DFT results

With vdW-DF-C09, we obtain for indium monosulfide (P6_3/mmc) a calculated Eg (direct) of 0.725 eV. When InS (β, orthorhombic) is measured, the smallest direct gap is 2.58 eV.